crystal	space group	theory	remark	Sr2Ca4TeSe5–Sr2Ca4TeS5 mixing energy (C2 endmembers as reference) [meV per atom]
Sr2Ca4TeSe2S3	C2	optB86b-vdW	doubtful: it includes the strain energy of another functional's geometry	5.815